First-principles data

When one impact of a neutral 15 eV Ar atom on clean Si0.5Ge0.5(100)-p(2×2) surface with buckled dimers (0° off-normal, 0 K slab, initial line of flight 0.80 Å from Ge in the top layer and 1.81 Å from Ge at z = 1.5 Å, depth z positive into the slab from the outermost host atom) is calculated with r2SCAN molecular dynamics (remark: one trajectory, not a mean), the projectile nearest-neighbour distance after 1.3 fs is 3.87 angstrom, the projectile nearest-neighbour distance after 8.9 fs is 3.24 angstrom, the projectile nearest-neighbour distance after 16.7 fs is 2.62 angstrom, the projectile nearest-neighbour distance after 24.8 fs is 2.05 angstrom, the projectile nearest-neighbour distance after 34.8 fs is 1.73 angstrom and the projectile nearest-neighbour distance after 37.2 fs is 1.77 angstrom.

We ran r2SCAN molecular dynamics on one impact of a neutral 25 eV Ar atom on low-quartz SiO2(0001) with 9.7 geminal silanols per square nanometre, in which 6.3 OH per square nanometre have been exchanged for F (0° incidence (along the surface normal), flight line 0.42 Å from F at the top and 1.70 Å from H 0.1 Å beneath the top, slab temperature 0 K, depth = distance below the highest host atom, negative if above) (remark: one trajectory, not a mean) and found that its projectile nearest-neighbour distance after 1.2 fs is 3.25 angstrom, its projectile nearest-neighbour distance after 7.1 fs is 2.60 angstrom, its projectile nearest-neighbour distance after 13 fs is 1.99 angstrom, its projectile nearest-neighbour distance after 20.4 fs is 1.57 angstrom, its projectile nearest-neighbour distance after 34 fs is 1.96 angstrom and its projectile nearest-neighbour distance after 50.2 fs is 2.12 angstrom.

We ran r2SCAN molecular dynamics on one impact of a neutral 15 eV Ar atom on isolated graphene monolayer (incident along the normal, aimed at a point 0.1 Å from the highest C atom, on a line that passes 0.10 Å from C at the top and 1.36 Å from C at the top, slab at 0 K, depths below the host's highest atom, negative above it) (remark: one trajectory, not a mean) and found that its projectile nearest-neighbour distance after 1.3 fs is 3.44 angstrom, its projectile nearest-neighbour distance after 8.9 fs is 2.80 angstrom, its projectile nearest-neighbour distance after 16.8 fs is 2.18 angstrom, its projectile nearest-neighbour distance after 28.6 fs is 1.79 angstrom, its projectile nearest-neighbour distance after 70.2 fs is 3.05 angstrom and its projectile nearest-neighbour distance after 98.8 fs is 3.51 angstrom.

We ran r2SCAN molecular dynamics on one impact of a neutral 15 eV Ar atom on clean Ru(0001) (0° off-normal, 0 K slab, initial line of flight 0.77 Å from Ru in the top layer and 1.30 Å from Ru at z = 2.0 Å, depth z positive into the slab from the outermost host atom) (remark: one trajectory, not a mean) and found that its projectile nearest-neighbour distance after 1.3 fs is 4.11 angstrom, its projectile nearest-neighbour distance after 8.9 fs is 3.48 angstrom, its projectile nearest-neighbour distance after 16.6 fs is 2.85 angstrom, its projectile nearest-neighbour distance after 24.3 fs is 2.23 angstrom, its projectile nearest-neighbour distance after 35.2 fs is 1.66 angstrom and its projectile nearest-neighbour distance after 52.2 fs is 2.20 angstrom.

We ran r2SCAN molecular dynamics on one impact of a neutral 25 eV Ar atom on uncovered TiN(100) substrate (0° incidence (along the surface normal), flight line 0.63 Å from N at the top and 1.49 Å from Ti 0.2 Å beneath the top, slab temperature 0 K, depth = distance below the highest host atom, negative if above) (remark: one trajectory, not a mean) and found that its projectile nearest-neighbour distance after 1.2 fs is 3.87 angstrom, its projectile nearest-neighbour distance after 7.1 fs is 3.23 angstrom, its projectile nearest-neighbour distance after 13 fs is 2.60 angstrom, its projectile nearest-neighbour distance after 19.1 fs is 2.03 angstrom, its projectile nearest-neighbour distance after 26 fs is 1.72 angstrom and its projectile nearest-neighbour distance after 32.6 fs is 1.81 angstrom.

When one impact of a neutral 50 eV Ar atom on bare alpha-Al2O3(0001) (incident along the normal, aimed at a point 0.1 Å from the highest Al atom, on a line that passes 0.10 Å from Al at the top and 1.61 Å from O 0.1 Å below the top, slab at 0 K, depths below the host's highest atom, negative above it) is calculated with r2SCAN molecular dynamics (remark: one trajectory, not a mean), the projectile nearest-neighbour distance after 0.8 fs is 3.87 angstrom, the projectile nearest-neighbour distance after 5 fs is 3.22 angstrom, the projectile nearest-neighbour distance after 9.2 fs is 2.57 angstrom, the projectile nearest-neighbour distance after 13.4 fs is 1.92 angstrom, the projectile nearest-neighbour distance after 18.5 fs is 1.32 angstrom and the projectile nearest-neighbour distance after 19.4 fs is 1.31 angstrom.